[PBEsol+DMFT] CoCu5 (space group P4/mmm): calculated bandgap = 0.0 eV
[GGA-PBEsol] Mg4CdZnS6 (space group P2/m): speed of sound (shear waves, polycrystal) = 3.595 km/s, Debye temperature ΘD from the average sound velocity = 457.4 K